First-principles data

[HSE] ZrNiPb half-Heusler: calculated band gap = 0.4 eV
[HSE] GaTiTaO6 [P42nm]: calculated band gap = 3.5 eV
[HSE] Tl2TiBr2F4 [I4/mmm]: calculated band gap = 3.3 eV
[HSE] Ag2Cu3Cl8 [P-1]: calculated band gap = 1.7 eV
[HSE] CdBrCl [R3m]: calculated band gap = 4.2 eV
[HSE] Sr3CoTaO7 [Aea2]: calculated band gap = 2.5 eV
[HSE] LaBi3Cr4O12 [Pm]: calculated band gap = 3.7 eV
[HSE] C2H5IN6PbS [P21/c]: calculated band gap = 3.9 eV
[r²SCAN] Gd2SiO4(CO3) [P-1]: calculated band gap = 4.5 eV
[r²SCAN+rVV10] K3Ce2TiS6 [C2/m]: calculated band gap = 0.2 eV
[HSE] CeCrS3 [Pnma]: calculated band gap = 1.0 eV
[HSE] MgAgP [F-43m]: calculated band gap = 0.7 eV
[HSE] KPdAsS4 [I4/mcm]: calculated band gap = 2.5 eV
[HSE] Ac3Cu2AmO8 [P4mm]: calculated band gap = 0.0 eV
[HSE] CsK2Br3 [P-3m1]: calculated band gap = 5.5 eV
[HSE] SnCl4·8H2O [C2/c]: calculated band gap = 5.0 eV
[HSE] Ag2BiSbSe4 [I-4m2]: calculated band gap = 0.0 eV
[HSE] Ti3OsSe8 [C2/m]: calculated band gap = 0.0 eV
[HSE] LiNpSbS4 [Imma]: calculated band gap = 1.3 eV
[HSE] ferrobustamite (Ca5FeSi6O18): calculated band gap = 4.0 eV
[HSE] HgSnBi2 [R-3m]: calculated band gap = 0.0 eV
[HSE] Si2H2S3 [P-421c]: calculated band gap = 4.2 eV
[r²SCAN] NpBPO [Pmc21]: calculated band gap = 0.0 eV
[r²SCAN+U] PbTiF5 [C2/c]: calculated band gap = 2.3 eV
[HSE] CsKNi(CN)4 [C2/c]: calculated band gap = 5.2 eV
[r²SCAN] Na3GaH6 [Cmc21]: calculated band gap = 2.9 eV
[HSE] KTl2PaBr8 [P2/m]: calculated band gap = 2.1 eV
[HSE] ZnPdRh2O6 [Cmmm]: calculated band gap = 0.0 eV
[HSE] ErBi2O4Cl [P4/mmm] (remark: 4f levels left out): calculated band gap = 2.5 eV
[HSE] Eu3V2O3S4 [P63]: calculated band gap = 0.7 eV
[HSE] Rb2SrMnBr6 [Fm-3m]: calculated band gap = 4.9 eV
[HSE] ZnTeO4 [Pbcn]: calculated band gap = 2.4 eV